DFT results

Task: estimate the B2GP-PLYP-D3(BJ)//ωB97X-D3(BJ) result for gaseous ReF (name: rhenium monofluoride) (remark: a ground state's spin is unsure).
Answer: electronic energy at spin multiplicity 7 referenced to multiplicity 5 0.30 eV

Task: estimate the PBE0-D3(BJ)//ωB97X-D3(BJ) result for gaseous MoCl(NCMe)⁻ (quintet, anion of: (acetonitrile)chloromolybdenum).
Answer: electronic energy at spin multiplicity 7 referenced to multiplicity 5 0.48 eV

Q: What does ωB97M-V//ωB97X-D3(BJ) give for gaseous CrF⁻ (quintet, anion of: chromium monofluoride)?
A: The electronic energy at spin multiplicity 7 referenced to multiplicity 5 is 0.37 eV.

Task: estimate the ωB97M-V//ωB97X-D3(BJ) result for gaseous MnO⁻ (quintet, anion of: manganese monoxide).
Answer: electronic energy at spin multiplicity 7 referenced to multiplicity 5 0.33 eV

Task: estimate the PBE0-D3(BJ)//ωB97X-D3(BJ) result for gaseous Mo(acac)⁻ (quintet, anion of: (acetylacetonato)molybdenum) (remark: a ground state's spin is unsure).
Answer: electronic energy at spin multiplicity 7 referenced to multiplicity 5 0.15 eV

Q: What does r2SCAN-D4//ωB97X-D3(BJ) give for gaseous Mo(CNMe) (name: (methyl isocyanide)molybdenum) (remark: a ground state's spin is unsure)?
A: The electronic energy at spin multiplicity 7 referenced to multiplicity 5 is 0.38 eV.

Q: What does PBE0-D3(BJ)//ωB97X-D3(BJ) give for gaseous FeCl3⁺ (quintet, cation of: iron trichloride) (remark: a ground state's spin is unsure)?
A: The electronic energy at spin multiplicity 7 referenced to multiplicity 5 is 0.01 eV.

Q: What does B2GP-PLYP-D3(BJ)//ωB97X-D3(BJ) give for gaseous FeOF⁺ (quintet, cation of: fluorooxoiron) (remark: a ground state's spin is unsure; spin-contaminated; an electronic state is unsure)?
A: The electronic energy at spin multiplicity 7 referenced to multiplicity 5 is -0.09 eV.